Simulation summary

harmonic transition-state theory on r²SCAN+rVV10//rev-vdW-DF2 run on (CH3)2NNH2* dissociation to CH3N(CH2)NH2* and H* on the Mo(110) surface with 2.3 preadsorbed EtCp ligands per nm², 1.75 nm² cell (remark: the same calculation in rev-vdW-DF2 missed its lab check on clean surfaces' barriers; any barrier to entering the layer is left out; may be too fast, as any rise to the separated fragments isn't counted) finished: log10 of the probability of reaction per impinging gas molecule at 300 °C, provided the layer does not block it = -2.0
harmonic transition-state theory on optB88-vdW//rev-vdW-DF2 run on the reaction CH3CH2OH* → CH2CH2OH* + H* on Ru(0001) precovered with 5.9 Cl per nm², 1.02 nm² cell (remark: the same calculation in rev-vdW-DF2 missed its lab check on clean surfaces' barriers; the barrier may be too high, as the path starts above the reactants' lowest state; any barrier to entering the layer is left out) finished: log10 of the probability of reaction per impinging gas molecule at 300 °C, provided the layer does not block it = -2.6
harmonic transition-state theory on RPBE//rev-vdW-DF2 run on HI(ads) → H(ads) + I(ads) over Ir(111) at 2.9 nm⁻² CH2CHCH2 precoverage, 1.03 nm² cell (remark: any barrier to entering the layer is left out; no saddle, as the path falls straight to the products) finished: log10 of the probability of reaction per impinging gas molecule at 300 °C, provided the layer does not block it = -4.2
harmonic transition-state theory on rev-vdW-DF2 run on the reaction Rh(C2H4)2(Cp)* → Rh(cyclo[CCHCHCHCH])(C2H4)2* + H* on Rh(111) precovered with 7.6 CO per nm², 1.57 nm² cell (remark: this method missed its lab check on clean surfaces' barriers; any barrier to entering the layer is left out; may be too fast, as any rise to the separated fragments isn't counted) finished: log10 of the probability of reaction per impinging gas molecule at 300 °C, provided the layer does not block it = 0.0
harmonic transition-state theory on r²SCAN+rVV10//rev-vdW-DF2 run on decomposition of SiH2Cl2* to SiH2Cl* + Cl* over silicon-terminated Mo3Si(110) with preadsorbed fluorine (14.8 atoms/nm²), 1.35 nm² cell (remark: the same calculation in rev-vdW-DF2 missed its lab check on clean surfaces' barriers; the layer has a lower arrangement that the search missed; the surface itself rearranges; counts from the reactant's rearranged layer; the top may be too high, as its layer is in a higher form than the reactant's; may include a further rebuilding of the surface) finished: log10 of the probability of reaction per impinging gas molecule at 300 °C, provided the layer does not block it = -20.9
harmonic transition-state theory on RPBE//rev-vdW-DF2 run on the reaction Co(iPr-dad)2* → Co(iPr-dad)* + iPr-dad* on Co/Si-terminated CoSi(100) precovered with 0.6 iPr-dad per nm², 1.56 nm² cell, iPr-dad: 1,4-diisopropyl-1,4-diazabutadiene (remark: close to its periodic image, so may depend on the cell's size; a lower path may have been missed; any barrier to entering the layer is left out; only an estimate, as no saddle converged; may be too fast, as any rise to the separated fragments isn't counted) finished: log10 of the probability of reaction per impinging gas molecule at 300 °C, provided the layer does not block it = -45.4
harmonic transition-state theory on optB88-vdW//rev-vdW-DF2 run on elementary step SiH3CH3* → SiH2CH3* + H* on the Si termination of tetragonal MoSi2(112) at 16.9 nm⁻² F precoverage, 1.24 nm² cell (remark: the same calculation in rev-vdW-DF2 missed its lab check on clean surfaces' barriers; the layer has a lower arrangement that the search missed; the surface itself rearranges; the layer rearranges into a higher form than its reference, and a lower one may exist; may include a further rebuilding of the surface; only an estimate, as no saddle converged) finished: log10 of the probability of reaction per impinging gas molecule at 300 °C, provided the layer does not block it = -13.4
harmonic transition-state theory on optB88-vdW//rev-vdW-DF2 run on reaction SiH3Cl* → SiH2Cl* + H* on Si-terminated PtSi(011) (axes b < a < c) precovered with 3.8 CH3 per nm², 1.58 nm² cell (remark: the same calculation in rev-vdW-DF2 missed its lab check on clean surfaces' barriers; any barrier to entering the layer is left out) finished: log10 of the probability of reaction per impinging gas molecule at 300 °C, provided the layer does not block it = -2.0
harmonic transition-state theory on RPBE//rev-vdW-DF2 run on the reaction Al(CH3)3* → Al(CH3)2* + CH3* on Al-terminated θ-CuAl2(001) precovered with 6.8 I per nm², 1.46 nm² cell (remark: the surface itself rearranges; the layer rearranges into a higher form than its reference, and a lower one may exist; any barrier to entering the layer is left out; only an estimate, as no saddle converged) finished: log10 of the probability of reaction per impinging gas molecule at 300 °C, provided the layer does not block it = -18.7
harmonic transition-state theory on optB88-vdW//rev-vdW-DF2 run on reaction AlH3(N(CH3)3)* → AlH3* + N(CH3)3* on Al-terminated RuAl(100) precovered with 2.5 Me-amd per nm², 1.61 nm² cell, Me-amd: N,N'-dimethylacetamidinate (remark: the same calculation in rev-vdW-DF2 missed its lab check on clean surfaces' barriers; any barrier to entering the layer is left out; only an estimate, as no saddle converged; may be too fast, as any rise to the separated fragments isn't counted) finished: log10 of the probability of reaction per impinging gas molecule at 300 °C, provided the layer does not block it = 0.0